DFT results

gaseous Mo(PF3)4, name: tetrakis(trifluorophosphine)molybdenum by ωB97M-V//ωB97X-D3(BJ) => Mo 4d component of the MO emptied upon vertical ionization 76 %, P 3p component of the MO emptied upon vertical ionization 10 %, F 2p component of the MO emptied upon vertical ionization 8 %, proportion of the orbital vacated on vertical ionisation lying outside the occupied shells of the free atoms 5 %, rms radius of the hole orbital for vertical ionization 1.6 angstrom
gaseous Mo(CO)2, name: dicarbonylmolybdenum by ωB97M-V//ωB97X-D3(BJ) (remark: a ground state's spin is unsure) => Mo 4d component of the MO emptied upon vertical ionization 72 %, O 2p component of the MO emptied upon vertical ionization 16 %, C 2p component of the MO emptied upon vertical ionization 10 %, rms radius of the hole orbital for vertical ionization 1.6 angstrom
gaseous MoCl2I, name: dichloroiodomolybdenum by ωB97M-V//ωB97X-D3(BJ) => Mo 4d component of the MO emptied upon vertical ionization 54 %, I 5p component of the MO emptied upon vertical ionization 38 %, Cl 3p component of the MO emptied upon vertical ionization 7 %, rms radius of the hole orbital for vertical ionization 1.9 angstrom
gaseous MoFCl4, name: tetrachlorofluoromolybdenum by ωB97M-V//ωB97X-D3(BJ) => Mo 4d component of the MO emptied upon vertical ionization 56 %, Cl 3p component of the MO emptied upon vertical ionization 41 %, rms radius of the hole orbital for vertical ionization 1.8 angstrom